DFT results

gas-phase dissociative electron attachment e⁻ + TaF4(OiPr) → TaF4 + OiPr⁻ by PBE0-D3(BJ)//ωB97X-D3(BJ) (remark: not checked against measurements) → thermochemical threshold at 0 K 2.97 eV
Ni_5 on clean Ta-terminated θ-TaN(0001), lowest flat-lying form by GGA-PBEsol → shortest Ni-Ni distance in the cluster 2.60 Å, shortest distance to a surface Ta atom 2.40 Å, Bader net charge on the supported cluster (positive = electron-deficient) -2.46 e, Σm_Hirshfeld over the cluster atoms (spin only) 0.0 Bohr magnetons, adhesion energy relative to the free cluster frozen in its supported geometry (positive = bound) 18.67 eV
NH₂/NH-terminated β-Si₃N₄(0001) (6.0 NH₂ nm⁻², 6.0 NH nm⁻²), reaction N-H* + Si(nPr)Cl3 → N-Si(nPr)Cl2* + HCl (first ligand exchange), 1.50 nm² cell by transition-state theory on RPBE//r2SCAN+rVV10 (remark: r2SCAN+rVV10 missed its lab check on barriers) → log10 of the reaction rate per free site in s⁻¹ from the gas at 1 Torr and 100 °C -15.1, log10 of the reaction rate per free site in s⁻¹ from the gas at 1 Torr and 200 °C -12.1, log10 of the reaction rate per free site in s⁻¹ from the gas at 1 Torr and 300 °C -10.1, log10 of the reaction rate per free site in s⁻¹ from the gas at 1 Torr and 400 °C -8.7
first transition state in the aqueous cleavage of the Si-O bond of SiF3-OSi(OH)2F (a cluster model of SiO2) by acid hydrolysis with H3O⁺, 3 further explicit waters, etchant at 1 mol/L, associative path; at this point: Si-O forms and H transfer by ωB97M-V/SMD//B3LYP-D4 → WBI of the Si–O bond to the leaving group 0.72, IAO partial charge of the central Si 2.09 e, IAO atomic charge on the departing O atom -1.02 e, Si-O Wiberg bond order (forming bond) 0.25
cleavage of RhCl(PF₃)* into RhCl* and PF₃* on MnP-type RhSi(011) terminated by Si (axis convention b < a < c) by harmonic transition-state theory on r2SCAN+rVV10//rev-vdW-DF2 (remark: the same calculation in rev-vdW-DF2 missed its lab check on barriers; a much lower path may exist) → log10 kf(200 °C) in s⁻¹ -4.0, log10 kf(300 °C) in s⁻¹ -1.2, log10 kf(400 °C) in s⁻¹ 0.8, log10 of the reverse rate constant in s⁻¹ at 300 °C, per site at unit coverages 3.6
amorphous InGaZnO₄ cooled from the melt at 270 K/ps, O atom (neighbours Ga at 1.83 Å (which has 4 O), Ga at 1.86 Å (3 O), Zn at 1.97 Å (4 O); 3.02 Å from the defect) at an O vacancy (charge 0; the missing O was bonded to 1 In, 1 Ga and 1 Zn; nearest metals Zn at 1.3 Å, Ga at 2.0 Å, In at 2.4 Å, Ga at 3.2 Å and Ga at 3.5 Å), 1 eV broadening, energy scale calibrated to ZnO's measured peak by r2SCAN with a full core hole (remark: such values missed their lab check; a learned potential made the glass) → O K-edge onset energy (σ = 0.25 Mb) 532.04 eV, center of gravity of the O K-edge absorption from 528 to 548 eV 538.74 eV, O K-edge XAS peak position (1st of 2 peaks) 535.7 eV, position of the 2nd of 2 oxygen K-edge absorption peaks 537.5 eV
a 3-atom Bi cluster on Si(111), with one H on each top Si atom, lowest form found, unreacted with the surface by r2SCAN+rVV10 (remark: this method missed its lab check) → per-atom atomisation energy of the adsorbed cluster into gas-phase atoms, leaving the clean slab 1.61 eV
reaction MoO₂(CH₃)Br* + H* → MoO₂Br* + CH₄* on the Mo(321) surface by rev-vdW-DF2 (remark: this method missed its lab check; only an estimate, as no saddle converged) → transition-state energy relative to the separately adsorbed reactants 1.35 eV